Calculated properties

When Mn9Zn7Sb8 [Fm-3m] is calculated with PBE, the cell volume per atom is 17.8 Å³/atom.
When Hg2SSe [R-3m] is calculated with SevenNet-0 (machine-learned potential), the ΔE_f is 0.01 eV per atom.
When KNbO3 [P4mm] (-2.25% uniaxial strain along [110], other dimensions held) is calculated with r2SCAN, the strain energy is 7.076 meV per atom and the applied uniaxial stress (σ > 0 for tension) is -7.898 GPa.
When Tl2OsBr6 [Fm-3m] (in the K2OsBr6 lattice) is calculated with PBEsol (remark: without LO-TO splitting), the highest optical phonon frequency at Γ is 226 1/cm.